Q: What does r2SCAN give for In-site Cd in zinc-blende indium monophosphide in #216 (q = -1)?
A: The 4-atom average of the P net atomic charge (Bader) at 2.5 Å from the defect center is -0.81 e and the 11-atom average of the In net atomic charge (Bader) at 4.2 Å from the defect center is 0.82 e.

Task: estimate the r2SCAN result for a gallium–phosphorus divacancy in zinc-blende gallium monophosphide in #216 (charge 0, atom: P with 4 Ga at 2.31 to 2.41 Å, 3.9 Å from the defect).
Answer: ground-state q_Bader(P) -0.80 e and Bader charge difference Δq of P (defective minus pristine crystal) 0.00 e

Task: estimate the r2SCAN on r2SCAN+rVV10 geometries result for a P atom (bonded to 3 O and C) of intact adsorbed BuPO3H2 on bare Mo(110) (coverage 0.65 per nm²).
Answer: ground-state partial charge on P from Bader analysis 3.47 e, net Bader charge of the core-ionized phosphorus atom, core-hole charge included 2.71 e and core-hole-induced increase in the adsorbate's Bader electron count (overestimates CT) 0.52

Task: estimate the r2SCAN result for P substituting for Ti in amorphous Ru50Ti50 (avg. over sites) (remark: a learned potential made the glass).
Answer: q_Bader(P) -0.75 e, P Bader volume 14.9 Å3, P magmom 0 μ_B and distance from P to its nearest neighbor 2.35 Å